As measured, Sn (I41/amd) has a cohesive energy of 3.12 eV per atom (heats of formation). As measured, Sn (white, tetragonal, I41/amd) has a density of 7.31 g/cm³ (298 K). beta-Sn (space group I41/amd) (no spin) was studied in r2SCAN+rVV10, where its volumetric mass density equals 7.27 g/cm^3, its cohesive energy E_c equals 3.39 eV atom⁻¹ and its density of states at the Fermi level equals 0.429 per eV per atom.

Within r2SCAN meta-GGA, Sr5GeAs2 (space group P-1) is found to have a volumetric mass density of 4.08 g/cm^3, an energy above the convex hull of competing phases of 8 meV/atom and a cohesive energy E_c of 3.40 eV atom⁻¹.

Within r2SCAN meta-GGA, Nb3Cr2In (space group Pm, monoclinic) is found to have a volumetric mass density of 8.01 g/cm^3, an energy above the convex hull of competing phases of 167 meV/atom, a cohesive energy E_c of 4.67 eV atom⁻¹ and a density of states at the Fermi level of 0.56 per eV per atom.

Within r2SCAN+rVV10, BSF (space group Pca21) (no spin) is found to have a volumetric mass density of 2.48 g/cm^3 and a cohesive energy E_c of 5.00 eV atom⁻¹.

Li7GaCr6O14 (space group R-3) was studied in r2SCAN+U, where its volumetric mass density equals 4.44 g/cm^3.

U2CoIr3 (space group P6_3/mmc, hexagonal) was studied in r2SCAN meta-GGA, where its volumetric mass density equals 17.91 g/cm^3, its energy above the convex hull of competing phases equals 17 meV/atom, its cohesive energy E_c equals 6.72 eV atom⁻¹ and its density of states at the Fermi level equals 0.81 per eV per atom.

alpha-silver gallium oxide was studied in r2SCAN+rVV10, where its volumetric mass density equals 7.35 g/cm^3, its energy above the convex hull of competing phases equals -67 meV/atom and its cohesive energy E_c equals 4.44 eV atom⁻¹.

Hf6AlP2 (space group P4/ncc, tetragonal) was studied in r2SCAN+rVV10, where its volumetric mass density equals 11.73 g/cm^3, its energy above the convex hull of competing phases equals -26 meV/atom, its cohesive energy E_c equals 6.56 eV atom⁻¹ and its density of states at the Fermi level equals 0.23 per eV per atom.

CaFe10O16 (space group C2221) was studied in r2SCAN+U, where its volumetric mass density equals 4.68 g/cm^3 and its energy above the convex hull of competing phases equals 38 meV/atom.

Within r2SCAN meta-GGA, Sc2Mn3Co (space group C2/m, monoclinic) is found to have a volumetric mass density of 5.61 g/cm^3, an energy above the convex hull of competing phases of 26 meV/atom, a cohesive energy E_c of 3.91 eV atom⁻¹ and a density of states at the Fermi level of 0.75 per eV per atom.

BaMgTiTe4 (space group I-4, tetragonal) was studied in r2SCAN+rVV10, where its volumetric mass density equals 4.66 g/cm^3, its energy above the convex hull of competing phases equals 148 meV/atom and its cohesive energy E_c equals 3.82 eV atom⁻¹.

InGe (space group P-1, triclinic) was studied in r2SCAN meta-GGA, where its volumetric mass density equals 6.27 g/cm^3, its cohesive energy E_c equals 3.11 eV atom⁻¹ and its density of states at the Fermi level equals 0.23 per eV per atom.

Within r2SCAN+rVV10, Au2(Se2)2(S2O6) (space group C2/m, monoclinic) (spin polarisation off) is found to have a volumetric mass density of 5.69 g/cm^3 and a cohesive energy E_c of 3.63 eV atom⁻¹.

Within r2SCAN meta-GGA, Ba3HfSe5 (space group P-1, triclinic) is found to have a volumetric mass density of 5.71 g/cm^3, an energy above the convex hull of competing phases of 15 meV/atom and a cohesive energy E_c of 4.92 eV atom⁻¹.

Experiment gives CaCO3 (R-3c) a cohesive energy of 2850 kJ/mol (standard enthalpy of atomization). Experiment gives CaCO3 (trigonal (marble), R-3c) a density of 2.71 g/cm³. Within r2SCAN meta-GGA, CaCO3 (calcium carbonate) (space group P6_3/mmc, hexagonal) is found to have a volumetric mass density of 2.24 g/cm^3, an energy above the convex hull of competing phases of 108 meV/atom and a cohesive energy E_c of 5.97 eV atom⁻¹.

Within r2SCAN+rVV10, NaMgAlIrO6 (space group C2, monoclinic) is found to have a volumetric mass density of 4.89 g/cm^3 and a cohesive energy E_c of 5.10 eV atom⁻¹.

Within r2SCAN+U+rVV10, CrTiF8 (space group C2/c, monoclinic) is found to have a volumetric mass density of 3.43 g/cm^3 and an energy above the convex hull of competing phases of 12 meV/atom.

Co2O(PO4) (space group C2/c, monoclinic) was studied in r2SCAN meta-GGA, where its volumetric mass density equals 4.43 g/cm^3, its energy above the convex hull of competing phases equals 11 meV/atom and its cohesive energy E_c equals 5.15 eV atom⁻¹.

Within r2SCAN+rVV10, Co2NbN2 (space group C2/m, monoclinic) is found to have a volumetric mass density of 7.66 g/cm^3, an energy above the convex hull of competing phases of 327 meV/atom, a cohesive energy E_c of 5.55 eV atom⁻¹ and a density of states at the Fermi level of 0.32 per eV per atom.

BeGa2Te2 (space group Cm, monoclinic) was studied in r2SCAN+rVV10, where its volumetric mass density equals 5.34 g/cm^3, its energy above the convex hull of competing phases equals 30 meV/atom, its cohesive energy E_c equals 3.31 eV atom⁻¹ and its density of states at the Fermi level equals 0.07 per eV per atom.

Zr2MoN3 (space group Cmcm, orthorhombic) was studied in r2SCAN meta-GGA, where its volumetric mass density equals 7.84 g/cm^3, its cohesive energy E_c equals 6.61 eV atom⁻¹ and its density of states at the Fermi level equals 0.112 per eV per atom.

When CoO (Fm-3m) is measured, the cohesive energy is 937 kJ/mol (heats of formation). When CoO (halite, Fm-3m) is measured, the density is 6.45 g/cm³ (calculated from molar volume). Within r2SCAN meta-GGA, zincblende cobalt monoxide is found to have a volumetric mass density of 5.46 g/cm^3, an energy above the convex hull of competing phases of 75 meV/atom and a cohesive energy E_c of 4.90 eV atom⁻¹.

AlRuVO5 (space group P2/c, monoclinic) was studied in r2SCAN+U, where its volumetric mass density equals 5.60 g/cm^3 and its energy above the convex hull of competing phases equals 44 meV/atom.

Within r2SCAN+rVV10, Cd3SeS2 (space group Cmc2_1, orthorhombic) is found to have a volumetric mass density of 5.09 g/cm^3, an energy above the convex hull of competing phases of 2 meV/atom and a cohesive energy E_c of 2.91 eV atom⁻¹.